Computed values

Calculations on BaSr3Br4I4 in I4mm with hybrid DFT (HSE06) (remark: doubtful: it includes the strain energy of another functional's geometry) yield an energy of mixing from BaBrI and SrBrI in the P4/nmm structure of 3.581 meV/atom.